First-principles data

an isolated pair of neutral Mg and Te atoms, lowest electronic state found, spin-unrestricted; scalar-relativistic r2SCAN; net number of unpaired spins (0.7 Å apart) 0.00; net number of unpaired spins (0.8 Å apart) 0.00; net number of unpaired spins (0.9 Å apart) 0.00; net number of unpaired spins (1 Å apart) 0.00; net number of unpaired spins (1.1 Å apart) 0.00; net number of unpaired spins (1.2 Å apart) 0.00
amorphous In-Ga-Zn-O (In:Ga:Zn = 1:1:2), Ga atom (bonded to 4 O at 1.82 to 1.89 Å), quenched structure 2, no defects; r2SCAN (remark: such values missed their lab check; a learned potential made the glass); quadrupole coupling C_Q of ⁷¹Ga -12.4 MHz; field-gradient asymmetry η 0.77
amorphous In-Ga-Zn-O (In:Ga:Zn = 2:1:1), In atom (bonded to 6 O at 2.10 to 2.50 Å), quenched structure 7, no defects; r2SCAN with semicore states (remark: such values missed their lab check, which had only other elements; a learned potential made the glass); quadrupole coupling C_Q of ¹¹⁵In 274 MHz
CrB-type TaB, monocrystalline with (101) top facet, current flow along [10-1], zero surface specularity; r2SCAN + a Boltzmann size-effect model (remark: not checked against measurements; its bulk resistivity comes from a calculation that missed its lab check); thin-film resistivity at 295 K (5 nm thick) 22.0 μΩ cm; thin-film resistivity at 295 K (10 nm thick) 16.1 μΩ cm; thin-film resistivity at 295 K (20 nm thick) 12.9 μΩ cm
gas-phase dissociative electron attachment e⁻ + Mg(OH)(OiPr) → Mg(OH)⁻ + OiPr; B2GP-PLYP-D3(BJ)//ωB97X-D3(BJ) (remark: not checked against measurements); thermochemical threshold energy at 0 K 3.07 eV
cyclo[CH(SiH3)CHCHCHCH] adsorbed on Sc/Si-terminated ScSi(010) (axes c < a < b); RPBE//rev-vdW-DF2 (remark: the same calculation in rev-vdW-DF2 missed its lab check; the program warned about an electronic state); adsorption energy (negative if bound) -0.88 eV; formation energy (against SiH4(g), CH4(g) and H2(g)) 5.79 eV
β-Si3N4 in P63/m, Si on N's site next to a vacancy of N, on the N site with 3 Si neighbours at a mean 1.73 Å and the N site with 3 Si neighbours at a mean 1.74 Å, net spin 0 μB at charge +2 and 1 μB at charge +1, in a metastable form at charge +2; DD-r2SCAN (remark: such values missed their lab check); vertical emission energy if radiative (electron capture at charge +2) 3.83 eV; vertical photoionization energy (electron release from charge +1) 6.05 eV; vertical emission energy if radiative (hole capture at charge +1) 0.90 eV; vertical photoionization energy (hole release from charge +2) 3.12 eV
WAl5(10-11) surface in No. 182, outer planes as cut: Al/Al/Al/Al at depths of 0.0/0.3/0.6/1.0 Å, number 1 by rising energy of 3 such terminations, which differ deeper down; r2SCAN+rVV10//rev-vdW-DF2 (remark: not checked against measurements); work function 4.74 eV
fully passivated Ge(100)-2×1 with one OH on each dimer atom along one side of the row and one H on each along the other, band of the rock of CH3 bonded to N (the 3rd highest in wavenumber of 3 such; 6 modes per cell) at the reacting site after the step O-H* + Hf(NMe2)4 → O-Hf(NMe2)3* + HNMe2, 1.3 nm² surface cell; r2SCAN+rVV10 (remark: the product may have lower forms); harmonic wavenumber of the band's lowest mode 1078 cm-1; harmonic wavenumber of the band's highest mode 1115 cm-1
Ta at the Mo(110)/Si-terminated 3C-SiC(111) coincidence interface, one solute per 0.84 nm² of interface, lattice-matched at 6:5 surface cells with a 19.5° twist, mismatch strain of 2.3% and 0.2% taken up by SiC; RPBE (remark: the same calculation in r2SCAN missed its lab check; an idealized interface, with no sites tried inside the SiC); Rice-Wang change in the work of separation per solute atom (negative if embrittling) (solute on the Mo fracture surface) 0.10 eV
ZB InAs, Si interstitial defect, q = +2, without phonon-carrier scattering; HSE06 (partly with r2SCAN force constants) + T-matrix and Boltzmann transport (remark: the same calculation in r2SCAN missed its lab check on dopants that give free carriers; the defect's scattering is probably a little low); lattice thermal conductivity at 300 K (1e17 defects/cm³) 27.2 W/(m K); lattice thermal conductivity at 300 K (1e18 defects/cm³) 27.0 W/(m K); lattice thermal conductivity at 300 K (1e19 defects/cm³) 25.1 W/(m K); lattice thermal conductivity at 300 K (1e20 defects/cm³) 17.7 W/(m K); lattice thermal conductivity at 300 K (1e21 defects/cm³) 9.13 W/(m K)
the gas-phase reaction MnH(CO)5 → MnH(CO)4 + CO; PBE0-D3(BJ); Mn-C distance to the leaving ligand in the reactant 1.829 Å; total Wiberg-Mayer bond order to the leaving ligand 0.76; relaxed force constant of the bond that breaks 269 N/m; Bader charge on the leaving ligand in the reactant -0.14 e; electronic dissociation energy to unrelaxed fragments 207 kJ/mol
gas-phase bond fission of InCl3 yielding InCl2 + Cl; r2SCAN-D4//ωB97X-D3(BJ) (remark: not checked against measurements); bond dissociation energy at 0 K 3.60 eV
rutile SnO2, Ba-on-Sn substitution; r2SCAN with HSE06 band edges; highest stable charge 2 e; lowest stable charge -2 e
diamond cubic Si in Fd-3m, Pd on Si's site, net spin 1 μB at charge +1 and 0 μB at charge 0; HSE06 (remark: the spin is unsure; the carrier changes its orbital on the way; such barriers missed their lab check, and real ones can be far lower); Marcus capture barrier (hole capture at charge 0) 0.03 eV
the gas-phase reaction In(OMe)3 + NH3 → In(NH2)(OMe)2 + MeOH; r2SCAN-D4//PBE0-D3(BJ) (remark: not checked against measurements; the saddle lies below the separated products; the reactants first form a complex; the barrier from the reactants' complex may be much higher); activation enthalpy at 298 K (one step, from separated reactants) -51.1 kJ/mol
amorphous Ta2O5 with 4.7 OH per 100 Å² of surface, reaction O-H* + MoOCl4 → O-MoCl4(OH)*, surface cell area 1.27 nm²; rev-vdW-DF2//r2SCAN+rVV10 (remark: not checked against measurements; one patch of a glass that a learned potential made; the slab has a lower form); reaction energy (from the separated reactants to the adsorbed products) -0.76 eV
clean Mo(110), reaction MoCp2H2 → MoH(C5H5)2* + H* (MoCp2H2 = bis(cyclopentadienyl)dihydridomolybdenum), 1.12 nm² supercell, gas pressure 10 Pa; transition-state theory on optB88-vdW//r2SCAN+rVV10 (remark: r2SCAN+rVV10 missed its lab check on sticking probabilities; a lower path may exist; the product isn't quite the equation's; the saddle may be that of another motion); log10 of the reverse rate constant in s⁻¹ (250 °C) 3.3
amorphous HfO2 with 6.7 OH per nm², reaction HfI4 → HfI3* + I*, 1.19 nm² cell; r2SCAN+rVV10 (remark: not checked against measurements; one patch of a glass that a learned potential made); reaction energy (from the separated reactants to the adsorbed products) -2.54 eV
W in No. 229, N interstitial migration, p(N2) = 1 bar, dilute-solution approximation, compound formation neglected; RPBE + harmonic transition-state theory on rescaled r2SCAN geometries and vibrations (remark: the same calculation in r2SCAN missed its lab check on diffusivities); log10 of the permeability in atoms/(m s) (100 °C) -16.1; log10 of the permeability in atoms/(m s) (400 °C) -0.9; log10 of the permeability in atoms/(m s) (800 °C) 6.2
reaction Ir(cod)(Cp)* + H* → Ir(cod)* + CpH* on Ir(211), cod: 1,5-cyclooctadiene; r2SCAN+rVV10//rev-vdW-DF2 (remark: the same calculation in rev-vdW-DF2 missed its lab check; the path may rise further; only an estimate, as no saddle converged); activation barrier from the separately adsorbed reactants 1.20 eV
CsCl-type RhAl(110) with one surface Rh vacancy per cell, 100 Å² surface cell; r2SCAN (remark: not checked against measurements; a wider cell would probably scatter more); fraction of reflected electrons that keep their in-plane wavevector 0.86; fraction of electrons reflected into another band 0.11
addition channel of the gas-phase MoO2I2 + BH3 reaction leading to MoH(O)(BH2O)I2; transition-state theory with Eckart tunneling on PBE0-D3(BJ)//ωB97X-D3(BJ) (remark: not checked against measurements; in ωB97M-V at 300 °C it's limited by collisions, so only an upper bound; one step's saddle wasn't found in DFT; overstated, as the saddle lies below the reactants; may be far slower at low pressure); log10 of the rate constant in cm³ molecule⁻¹ s⁻¹ (100 °C, high-pressure limit) -9.2; log10 of the rate constant in cm³ molecule⁻¹ s⁻¹ (200 °C, high-pressure limit) -9.2; log10 of the rate constant in cm³ molecule⁻¹ s⁻¹ (300 °C, high-pressure limit) -9.1; log10 of the rate constant in cm³ molecule⁻¹ s⁻¹ (400 °C, high-pressure limit) -9.1
the aqueous cleavage of the Si-O bond of Si(OH)3-OGa(OH)2(H2O) (a cluster model of a silicate of Ga) by OH⁻, 3 further explicit waters, etchant at 1 mol/L, an alternative to the lowest path found, associative path; PBE0-D3(BJ)/SMD//B3LYP-D4 (remark: this method missed its lab check; the metal has fewer neighbors than in many solids, so may react far more easily than its film; the metal may hold too few waters; forms with a further bridge, which can be much lower, were left out); Gibbs energy barrier at 25 °C (largest rise from the reactants or any minimum reached first) 101.4 kJ/mol